Simulation summary

## β-Si3N4(0001) with respective NH2 and NH surface densities of 6.0 and 6.0 nm⁻², reaction N-SiH2Cl* + NH2 → N-SiHCl* + NH3 (hydrogen abstraction by a radical; following N-H* + SiH2Cl2 → N-SiH2Cl* + HCl; the grafted Si is bonded to one NH of the surface), simulation box cross-sectional area: 1.50 nm2
HSE06-D3(BJ)//r2SCAN+rVV10 with a CCSD(T) cluster correction results
remark: not checked against measurements
ΔE_rxn (separated reactants → separated products): -0.74 eV
reaction energy from isolated reactants to adsorbed products (before desorption): -0.95 eV
energy required to desorb the gaseous product: 0.21 eV

## methylated amorphous SiO2 with 2.8 Si-CH3/nm² and 1.4 OH/nm² (model of SiOCH), reaction O-H* + Ru(PhEt)(Et-chd) → O-Ru(PhEt)(Et-chd·H)* (Ru(PhEt)(Et-chd) = (1-ethyl-1,4-cyclohexadiene)(ethylbenzene)ruthenium), 1.45 nm² of surface per supercell
r2SCAN+rVV10 results
remark: not checked against measurements; one patch of a glass that a learned potential made; the slab may have a lower form
reaction energy to the adsorbed products, relative to the separated reactants: -0.64 eV

## CCHCHCCHC* → CHCCHCHC* + C* on the Si-terminated C49-TiSi2(021) surface (a < c < b)
rev-vdW-DF2 results
remark: not checked against measurements
reaction energy with each species adsorbed separately: -0.23 eV

## Cu2O(100) with 5.6 bridging OH per 100 Å² (model for the native oxide on copper), reaction O-H* + Ru(tmm)(CO)3 → O-Ru(CO)3(tmm·H)* (Ru(tmm)(CO)3 = tricarbonyl(trimethylenemethane)ruthenium), 1.43 nm² of surface per supercell
HSE06-D3(BJ)//r2SCAN+rVV10 results
remark: not checked against measurements
reaction energy to the adsorbed products, relative to the separated reactants: -0.04 eV

## bare Mo(110), reaction MoO2Cl2 → MoO2Cl2* (between the inhibitors) at a full inhibitor layer of butanoic acid (bound by nPrCOOH → C4H7O* + O* + ½ H2; 3.9 per nm²), 1.54 nm² cell
optB88-vdW//r2SCAN+rVV10 results
remark: not checked against measurements; the inhibitors move aside, over an unknown barrier
reaction energy to the adsorbed products, relative to the separated reactants: -2.02 eV

## CHCCHC* → CHCCC* + H* on the Al-terminated θ-CuAl2(001) surface
r2SCAN+rVV10//rev-vdW-DF2 results
remark: not checked against measurements; the surface itself rearranges
reaction energy with each species adsorbed separately: 0.08 eV

## the reaction WOCl4* → WOCl3* + Cl* on Si-terminated tetragonal WSi2(112)
rev-vdW-DF2 results
remark: this method puts whole depositions too far uphill; the surface itself rearranges
reaction energy with each species adsorbed separately: -1.20 eV

## the reaction CHCHCO* + O* → CCHCO* + OH* on Rh(111)
RPBE//rev-vdW-DF2 results
remark: not checked against measurements
reaction energy with each species adsorbed separately: 0.31 eV